DFT results

crystal; space group; system; functional; energy of substitution [eV]
tetragonal La5SiTe4; I4/m; Y_La center (next to 2 Si and 4 Te), 1 in 20; PET-MAD-S 1.6 (machine-learned potential); 0.53